DFT results

Task: estimate the HSE result for Fe2RuCd3 (P4/mmm).
Answer: density of states N(E) averaged over approximately E_F ± 0.2 eV 0.294 states/eV per atom, near-E_F spin polarization -10.07 % and highest spin moment of any atom 3.122 μ_B

Q: What does r²SCAN+SOC give for intermetallic HfCoZn (Cmcm, orthorhombic)?
A: The density of states N(E) averaged over approximately E_F ± 0.2 eV is 0.494 states/eV per atom.

Task: estimate the HSE result for LuAl2Si2 (P-3m1) (+1.6% biaxial strain in the (0001) plane, other dimensions held).
Answer: density of states N(E) averaged over approximately E_F ± 0.2 eV 0.248 states/eV per atom, strain energy 6.090 meV per atom and direction-averaged in-plane stress σ_ip (positive for tension) 2.982 GPa

Q: What does GGA-PBEsol give for tantalum niobium vanadium carbide (Ta2NbV3C3) (P3m1, trigonal) (remark: doubtful: the average over energy may be far from the value at the Fermi level itself, and can even change the other way)?
A: The density of states N(E) averaged over approximately E_F ± 0.2 eV is 0.424 states/eV per atom.

Q: What does HSE03+SOC give for BaAu2P2 (P21/m)?
A: The density of states N(E) averaged over approximately E_F ± 0.2 eV is 0.392 states/eV per atom.

Q: What does r²SCAN-L give for half-Heusler MgPtSb (ε_biax = +1% in the (110) plane)?
A: The density of states N(E) averaged over approximately E_F ± 0.2 eV is 0.422 states/eV per atom, the mean Fermi velocity ⟨v_F⟩ is 7.711 10⁵ m/s, the strain energy is 1.624 meV per atom and the direction-averaged in-plane stress σ_ip (positive for tension) is 1.266 GPa.

Task: estimate the GGA-PBEsol result for platinum indium telluride (Pt3In2Te2) (R-3m, rhombohedral).
Answer: density of states N(E) averaged over approximately E_F ± 0.2 eV 0.365 states/eV per atom, Hill shear modulus 33.01 GPa, isotropic Young's modulus in the Voigt–Reuss–Hill (VRH) scheme 88.39 GPa, elastic stiffness constant C11 160.2 GPa, elastic stiffness constant C12 80.48 GPa and elastic stiffness constant C13 59.83 GPa

Task: estimate the HSE result for intermetallic Mo2WAl (Fm-3m, cubic).
Answer: density of states N(E) averaged over approximately E_F ± 0.2 eV 0.634 states/eV per atom, mean Fermi velocity ⟨v_F⟩ 4.728 10⁵ m/s, Hill shear modulus 77.10 GPa, isotropic Young's modulus in the Voigt–Reuss–Hill (VRH) scheme 209.6 GPa, elastic stiffness constant C11 291.1 GPa and elastic stiffness constant C12 226.5 GPa

Task: estimate the TASK result for LaZnSi (I41md).
Answer: density of states N(E) averaged over approximately E_F ± 0.2 eV 0.548 states/eV per atom

Q: What does r²SCAN give for V2SiMoC4 (P3m1, trigonal) (ε_biax = -1.5% in the (0001) plane)?
A: The density of states N(E) averaged over approximately E_F ± 0.2 eV is 0.461 states/eV per atom, the strain energy is 5.100 meV per atom and the direction-averaged in-plane stress σ_ip (positive for tension) is -4.879 GPa.

Task: estimate the HSE result for scandium titanium selenide (Sc2TiSe4) (Cmmm, orthorhombic) (cell parameters taken from Sc2HfSe4).
Answer: density of states N(E) averaged over approximately E_F ± 0.2 eV 0.250 states/eV per atom, near-E_F spin polarization 31.43 % and highest spin moment of any atom 1.044 μ_B

Q: What does HSE give for intermetallic NiPtAl2 (P4/mmm, tetragonal) (+1.6% [001] uniaxial strain)?
A: The density of states N(E) averaged over approximately E_F ± 0.2 eV is 0.326 states/eV per atom, the mean Fermi velocity ⟨v_F⟩ is 8.452 10⁵ m/s, the strain energy is 1.178 meV per atom and the stress along the uniaxial loading direction (positive for tension) is 1.470 GPa.

Task: estimate the r²SCAN+SOC result for mercury scandium gold silicide (HgScAu2Si2) (P-6m2, hexagonal) (under biaxial strain of +4.5% in the (0001) plane, other dimensions fixed).
Answer: density of states N(E) averaged over approximately E_F ± 0.2 eV 0.298 states/eV per atom, strain energy 49.82 meV per atom and direction-averaged in-plane stress σ_ip (positive for tension) 7.958 GPa

Task: estimate the r²SCAN result for intermetallic AuSn (P6/mmm, hexagonal).
Answer: density of states N(E) averaged over approximately E_F ± 0.2 eV 0.465 states/eV per atom

Q: What does SCAN give for GePdNi2Si2 (P4mm, tetragonal)?
A: The density of states N(E) averaged over approximately E_F ± 0.2 eV is 0.447 states/eV per atom.

Task: estimate the BEEF-vdW result for HfW2C3 (P-3m1).
Answer: density of states N(E) averaged over approximately E_F ± 0.2 eV 0.462 states/eV per atom